Calculated properties

| formula | space group | case | method | remark | result |
|---|---|---|---|---|---|
| free pair of neutral lanthanum and lead atoms | - | most stable electronic state found, E = 0 for the dissociated atoms | scalar-relativistic MP2 | not checked against measurements; lacks spin-orbit coupling, which matters here; less sure, as one determinant describes the pair poorly | interaction energy (2 Å apart) 6.941 eV |
| one Pt atom adsorbed on the Au(111) slab with an applied equibiaxial tensile strain of 3% | - | - | transition-state theory on r2SCAN+rVV10 | not checked against measurements | rate per path of hopping in the easiest direction (25 °C) 3.6e+08 s⁻¹; rate per path of hopping in the easiest direction (100 °C) 2.1e+09 s⁻¹; rate per path of hopping in the easiest direction (250 °C) 1.6e+10 s⁻¹; rate per path of hopping in the easiest direction (400 °C) 4.9e+10 s⁻¹ |
| quartz (SiO₂) | P3₂21, trigonal | Zr(Si)-Liᵢ, charge 0, spin 1/2, about C2 symmetry, nucleus: O with 2 Si at 1.61 Å, 3.39 Å from the atom with the most spin, mean of 2 alike | r2SCAN on HSE06 geometries | in a test radical the isotropic part was over 25% off the all-electron value | isotropic ¹⁷O hyperfine coupling a -23.9 MHz; axial ¹⁷O hyperfine coupling b (A∥ = a + 2b) -1.19 MHz |
| clean monoclinic HfO₂(001) | - | ordered monolayer of the carboxylic acid C12H24O3 (R-COOH → RCOO* + H*, R = 11-hydroxyundecyl, H* on a surface anion), Γ = 3.79 molecules nm⁻², 1/cell | optB88-vdW on rev-vdW-DF2 geometries | this kind of calculation missed its lab check; such changes were mostly too negative; the surface may rebuild to a lower form; includes a rearrangement of the surface | change in work function on coating (the step in the vacuum level, with no band bending) -1.83 eV |
| aq. reaction forming Ta(O)(OH)₂(NH₂) plus Ta(O)(OH)₃ from H₂O plus Ta(O)(OH)₂(NHTa(O)(OH)₂) | - | 1 M in pure H2O, no dissociation, no explicit solvent waters | LC-ωPBE-D3(BJ)/SMD//B3LYP-D4 | checked against only a few measurements | Gibbs energy of reaction at 25 °C -49.5 kJ/mol |
| In_Hf defect near the interface between amorphous HfO₂ and the amorphous In₃GaZn₂O₈ beneath it | - | distance to interface 1 = 2.1 Å, in a-HfO₂, O coordination number 8 | r²SCAN | one site in one model; one charge is only metastable; the same calculation in HSE06 missed its lab check | transition level above valence band of amorphous In3GaZn2O8 (0/-1) -0.08 eV |
| bare wurtzite ZnO(10-10) | - | Al atom (in C4H10AlO; bonded to O and C, and to 2 O of the surface) of the adsorbed product of the step AlMe2(OiPr) → AlMe(OiPr)* + Me*, coverage 0.75 per nm² | PBEsol ΔSCF on r2SCAN+rVV10 geometries | not checked against measurements; the product may have lower forms | core-level Al 2p3/2 binding-energy shift (relative to Al bonded to O and 2 C in gaseous AlMe2(OiPr)) -0.59 eV |
| alpha-quartz GeO₂ | P3₁21, trigonal | Al(Ge)-N(O), charge 0, spin 1, about C1 symmetry, nucleus: O with 1 Al at 1.71 Å and 1 Ge at 1.72 Å, 2.76 Å from the atom with the most spin | PBEsol on HSE06 geometries | - | isotropic ¹⁷O hyperfine coupling a -4.73 MHz; axial ¹⁷O hyperfine coupling b (A∥ = a + 2b) -6.81 MHz; quadrupole coupling eQVzz/h of ¹⁷O -5.36 MHz; net spin on the atom (in its Voronoi cell) 0.087 electrons |
| layered hexagonal GaN alloyed with Ca and Nb (33.3% and 16.7% of the cation sublattice, respectively), flat layers imposed | - | zero external stress, random alloy modelled by one Ga₂₄Ca₁₆Nb₈N₄₈ SQS | r2SCAN+rVV10 | - | effective coordination number of N 3.7; mean bond length of N 2.066 Å |
| gaseous YH(OEt)2 | - | name: diethoxohydridoyttrium | G0W0@ωB97X-D3(BJ)//ωB97X-D3(BJ) | not checked against measurements | binding energy of occupied level 13 (counted from the highest, with levels of like energy grouped) 32.7 eV |
| amorphous oxide of Ga and Zn in the atomic ratio 1:2 | - | O atom (bonded to 3 Zn; 3.87 Å from the defect) at interstitial H (charge -1; as H on metal; nearest metals Zn at 1.6 Å, Zn at 1.7 Å, Zn at 2.0 Å, Zn at 2.7 Å and Zn at 3.4 Å) | r²SCAN | not checked against measurements; a learned potential made the glass; usually not the lowest form at this charge; without the cell's charged background, about 0.2 eV higher per unit of positive charge; with the core hole its sign may differ | initial-state O 1s binding-energy shift (relative to its element's mean in the defect-free film) -0.58 eV; initial-state O 1s binding-energy shift (relative to the same atom without the defect) -0.09 eV |
| Ti(NMe2)4 adsorbed on bare rutile TiO2(110) | - | coverage 0.87 per nm², reacted: split into TiC6H18N3 (on O and Ti) and C2H6N (on Ti), 1 Ti-N bond opened | ωB97M-V//r2SCAN+rVV10 | not checked against measurements; depends on the slab's thickness; other products may be lower | reactive adsorption energy from the gas (negative if exothermic) -3.64 eV |
| the gas-phase dissociative electron attachment e⁻ + Fe(CO)3(py) → Fe(CO)2(py)⁻ + CO | - | py: pyridine | ωB97M-V//ωB97X-D3(BJ) | not checked against measurements; a ground state's spin is unsure; spin-contaminated | thermochemical threshold energy at 0 K 0.39 eV |
| O-vacancy defect near the interface between HfO₂ and Ge(001) | - | 0.4 Å into the amorphous HfO2 from interface 1, the upper (001) face of Ge against HfO2, total charge +2, reaction: H in the O vacancy + H on a nearby anion → the vacancy + H2 | r2SCAN + harmonic transition-state theory | one path at one site in one model; only H's modes are counted; no tunnelling; not checked against measurements | kinetic isotope effect on the forward rate, hydrogen over deuterium (at 125 °C) 3.1; kinetic isotope effect on the forward rate, hydrogen over deuterium (at 400 °C) 2.1; kinetic isotope effect on the reverse rate, hydrogen over deuterium (at 125 °C) 3.0; kinetic isotope effect on the reverse rate, hydrogen over deuterium (at 400 °C) 2.3 |
| p(2×2)-reconstructed Ge(100) slab (initially adsorbate-free, tilted dimers) with Br added at a surface density of 6.3 nm⁻² | - | recoil ejection of GeBr from the surface, 1.28 nm² cell, 0 K, one simulation of a 7.012 eV kick along the outward normal to the whole GeBr unit, which is anchored by 3 Ge-Ge bonds and whose Ge sits 2.18 Å below the top atom | r2SCAN molecular dynamics | - | kinetic energy of the GeBr along the normal (at 17.18 fs) 6.27 eV; kinetic energy of the GeBr along the normal (at 39.28 fs) 4.43 eV; kinetic energy of the GeBr along the normal (at 60.11 fs) 3.24 eV; kinetic energy of the GeBr along the normal (at 88.26 fs) 2.43 eV; kinetic energy of the GeBr along the normal (at 118.31 fs) 1.83 eV; kinetic energy of the GeBr along the normal (at 154.31 fs) 1.34 eV |
| antipolar Pbca phase of Hf₀.₅Zr₀.₅O₂ with 3.12% cation-site Sc and 1.56% anion-site F substitution | - | zero external stress, random alloy modelled by one Zr₁₆Hf₁₅ScO₆₃F SQS | GGA-PBEsol | not checked against measurements | energy relative to the polar Pca21 phase -12.7 meV per formula unit |
| h-BN | P6₃/mmc, hexagonal | Al(B)-Al(B), at the measured lattice, charge +1, spin 1/2, about C2 symmetry, nucleus: B with 3 N at 1.43 to 1.45 Å, 3.7 Å from the atom with the most spin, mean of 2 alike | HSE | - | quadrupole coupling eQVzz/h of ¹¹B 3.75 MHz; field-gradient asymmetry η 0.02; net spin on the atom (in its Voronoi cell) 0.001 electrons |
| third transition state for cleavage of the Si–N bond in the SiCN cluster model Si(CH₃)₂(NH₂)-NHSiH₃ by H₂F₃⁻ in aqueous solution | - | 3 further explicit waters, etchant at 1 mol/L, associative path; at this point: Si-F forms | B3LYP-D4/C-PCM | - | Si-N distance (bond to the leaving group) 1.953 Å; magnitude of the imaginary frequency 129 cm-1; Si-F distance (forming bond) 2.388 Å; angle between the forming bond and the bond to the leaving group 73 degrees |
| solid Pt(C8H5F3NO)2 (C8H5F3NO has SMILES [O-]C(=Cc1ccccn1)C(F)(F)F) | - | molecular crystal, space group P-1, Z = 2 in the primitive cell | PBE0-D4//rev-vdW-DF2 | the same calculation in rev-vdW-DF2 missed its lab check on differences between like compounds | sublimation enthalpy at 298 K 136.8 kJ/mol |
| AlSb (space group F-43m) doped with Be to 1.1×10²¹ cm⁻³ (6.25% substitution of Al) | - | periodic impurity array (q = 0), undoped r2SCAN+rVV10 latt. params., w/o SOC | r²SCAN | the same calculation in HSE06 missed its lab check | calculated change in the band gap on doping (between the host-like band edges) -0.027 eV |
| ordered In₀.₅Ga₀.₅As | - | knocked-on indium atom, CuAu-type ordered zincblende, As_4 first-neighbour shell, 144 atoms, T = 0 K, direction about 3° from [-1-1-1] and 67° to the closest bond, passing 2.1 Å from the As atom 4.3 Å ahead, one MD run with a 9.09 eV recoil | HSE06 on r2SCAN geometries | not checked against measurements; may be off, as a trajectory didn't conserve energy well | potential energy over the perfect crystal's (at the trajectory's highest frame) 7.58 eV |
| β-Si₃N₄ | P6₃/m, hexagonal | C(N)-Vac(N), on N bonded to 3 Si at 1.73 Å on average and N bonded to 3 Si at 1.74 Å on average, magnetization 1 μB per cell at charge -1 and 0 μB per cell at charge -2, not the lowest-energy form at charge -2 | r2SCAN + one-dimensional multiphonon theory with HSE06 coupling | the pair isn't bound at some charges; from an extrapolated curve; other routes probably dominate; such values missed their lab check badly, and real capture can be far faster | direct multiphonon capture cross-section at 300 K (hole capture at charge -2) 3e-22 cm² |
| amorphous 3:1:1 indium-gallium-zinc oxide | - | In atom (bonded to 6 O; 3.85 Å from the defect) at interstitial H (charge -1; as H on metal; nearest metals In at 1.8 Å, In at 2.0 Å, Ga at 3.2 Å, Zn at 3.3 Å and Ga at 3.5 Å) | HSE06 on r2SCAN geometries | such values missed their lab check, which had only other elements; a learned potential made the glass; usually not the lowest form at this charge; the sign means little, as η is near 1 | quadrupole coupling C_Q of ¹¹⁵In -163 MHz |
| reaction 11/5 Ti5Si3(s) + SiH2I2(g) → 19/10 Ti5Si4(s) + TiH2(s) + 1/2 TiI4(g) | - | - | rev-vdW-DF2 | this method missed its lab check, putting depositions too far uphill | electronic reaction energy -2.71 eV; reaction free energy with each gas at 1 bar (200 °C) -2.10 eV; reaction free energy with each gas at 1 bar (300 °C) -1.98 eV; reaction free energy with each gas at 1 bar (400 °C) -1.86 eV |
| AlN (aluminum nitride) | - | point defect Mgᵢ, neutral charge state, defect density 1×10²⁰ cm⁻³ | PBEsol (partly with r2SCAN force constants) + T-matrix and Boltzmann transport | the same calculation in r2SCAN missed its lab check | mean phonon-defect scattering rate from the force-constant change alone (2 THz) 1.8 ns⁻¹; mean phonon-defect scattering rate from the force-constant change alone (3 THz) 13 ns⁻¹; mean phonon-defect scattering rate from the force-constant change alone (4 THz) 130 ns⁻¹; mean phonon-defect scattering rate from the force-constant change alone (6 THz) 200 ns⁻¹; mean phonon-defect scattering rate from the force-constant change alone (8 THz) 240 ns⁻¹; mean phonon-defect scattering rate from the force-constant change alone (12 THz) 260 ns⁻¹ |
| HCOOH adsorbed on the Ir(111) surface with 1.9 preadsorbed acetylacetonate ligands per nm² | - | 1.61 nm² cell, acac: acetylacetonate | rev-vdW-DF2 | - | net Bader charge on the adsorbate -0.01 e; work function change on adsorption -0.14 eV; highest harmonic wavenumber of the adsorbate 2934 cm-1 |
| wurtzite GaN | P63mc | Fe on Ga's site next to Mg on Ga's site, charge 0, Cs symmetry | HSE06 at r2SCAN's lattice | - | mean distance from Mg to 3 N neighbours (for the defect's Mg) 2.028 Å |
| sapphire (Al₂O₃) | - | point defect Mo(Al), charge +1, spin 1, about C1 symmetry, nucleus: Al with 6 O at 1.85 to 1.97 Å, 3.27 Å from the atom with the most spin | HSE | the isotropic part lacks core polarization | isotropic ²⁷Al hyperfine coupling a 6.67 MHz; axial ²⁷Al hyperfine coupling b (A∥ = a + 2b) 0.81 MHz |
| beta-Ga₂O₃ | C2/m, monoclinic | point defect Mo(Ga), 6-fold O-coordinated Ga site, mean distance 2.00 Å, total magnetic moment 1 μB for q = +2 and 2 μB for q = +1 | DD-r2SCAN | the host also self-traps holes; such values missed their lab check | emission width at 0 K (hole capture at charge +1) 0.55 eV |
| TiSi | Pnma | Pd migration by the interstitial mechanism, axes b < c < a | r²SCAN | not checked against measurements | migration barrier (along [010]) 1.58 eV; migration barrier (in all three dimensions) 1.86 eV; solution energy at the highest saddle (against bulk Pd) 4.72 eV |
| MgZn3Se4 | P-43m | Pt on Zn's site, an ordered alloy, in the growth that favours it most, with chemical potentials relative to the elements of -0.21 eV for Pt and -1.12 eV for Zn | r2SCAN with HSE06 band edges | an unsure finite-size correction; not checked against measurements | formation energy with Fermi level at valence band top (charge +3) 1.79 eV |
| T-phase (P42/nmc) Hf₀.₅Zr₀.₅O₂ (101) film with 6 layers of metal ions and vacuum on both sides | - | indexed to a 3.6 × 3.6 × 5.2 Å unit cell, Hf and Zr on alternate planes, unpassivated slab, 2 La in place of Hf and 1 missing O per 45 Å² in-plane cell, dopants in the innermost layers | r2SCAN+rVV10 | not checked against measurements; includes the doped film's leaving its phase | mean change on doping in the bond vectors of cation layer 1 (counted from the surface, mean of both faces) 0.52 Å; mean change on doping in the bond vectors of cation layer 2 (counted from the surface, mean of both faces) 0.52 Å; mean change on doping in the bond vectors of cation layer 3 (counted from the surface, mean of both faces) 0.52 Å |